DFT results

We ran r2SCAN meta-GGA on normal O site near the interface of an amorphous SiO2 film on amorphous InGaZnO4 (model 2) (5.7 Å into the amorphous SiO2 from interface 2, total charge +1, reaction: O-H → H on another O, sought towards the channel's middle) (remark: one path at one site in one model; not checked against measurements) and found that its forward reaction barrier is 0.14 eV, its reverse barrier is 0.28 eV and its ΔE = E_final − E_initial is -0.15 eV.